DFT results

| Compound | Symmetry | System | Method | Remark | Result |
|---|---|---|---|---|---|
| gas-phase dissociative electron attachment e⁻ + WO(OMe) → W(OMe)⁻ + O | - | - | CCSD(T)//ωB97X-D3(BJ) | not checked against measurements | thermodynamic threshold energy at 0 K 6.88 eV |
| the aqueous cleavage of the Si-N bond of Si(OSiH3)(NH2)2-NHSiH3 (a cluster model of silicon oxynitride) by HF2⁻ | - | 3 further explicit waters, etchant at 1 mol/L, associative path | LC-ωPBE-D3(BJ)/SMD//B3LYP-D4 | this method missed its lab check; the change with temperature is unreliable; probably overstates the barrier, as another protonated group would leave first; ωB97M-V's Si-N barriers are far below those from measured etch rates | log10 of the Eyring rate constant per bond (s⁻¹) at 80 °C and 1 M etchant 0.6 |
| WF6 adsorption on chlorinated monoclinic HfO2(-111) bearing 2.3 μ1-Cl and 6.9 μ2-Cl per nm² | - | coverage 0.76 per nm², intact | ωB97M-V//r2SCAN+rVV10 | not checked against measurements | energy of adsorption, negative when adsorption is favorable -0.33 eV |
| dissociation of adsorbed MoO2Cl into MoO2* and Cl* on Si-terminated Mo3Si(110) | - | - | r2SCAN+rVV10//rev-vdW-DF2 | this method puts whole depositions too far uphill | ΔrE for separately adsorbed species 0.00 eV |
| OH-terminated amorphous TiO2 (4.1 OH nm⁻²) | - | reaction HfI4 → HfI3* + I*, 1.46 nm² cell | optB88-vdW//r2SCAN+rVV10 | not checked against measurements; one patch of a glass that a learned potential made; other bonds change too | energy of the adsorbed products relative to the separated reactants -1.57 eV |
| alpha-Al2O3 | R-3c | indium dopant on an aluminum site, charge +1, spin 1/2, about C1 symmetry | DD-PBE0 on HSE06 geometries | - | total spin population on the Al atoms -0.03 electrons; total spin population on the In atoms 0.00 electrons; total spin population on the O atoms 1.02 electrons |
| P/NiSi(010) (Ni–Si-terminated surface) | - | axes b < a < c, 1.7 P atoms/nm², most stable site | rev-vdW-DF2 | - | largest atomic displacement in the host lattice 0.17 Å; host strain energy E_strain 0.13 eV |
| CF3CHCF3 + OH dissociation channel of the isolated (CF3)2CHOH molecule | - | parent molecule: hexafluoroisopropanol | B2GP-PLYP-D3(BJ)//ωB97X-D3(BJ) | not checked against measurements | BDE(0 K) 3.96 eV |